DFT results

When the band of the bend of OH bonded to Si (mixed with the Si-O stretch of OH bonded to Si; motion of the slab's own bonds; the higher in wavenumber of 2 such; 4 modes per cell) at the reacting site before the step O-SiMe3* + AlCl3 → O-AlCl2* + SiMe3Cl (earlier: SiMe3(NMe2) binds at O-H and loses NMe2 as HNMe2) on α-cristobalite SiO2(101) surface with 4.9 single silanol groups per nm² (simulation cell of 1.6 nm²) is calculated with r²SCAN+rVV10 (remark: not checked against measurements), the out-of-plane IR intensity per cell is 14 km/mol.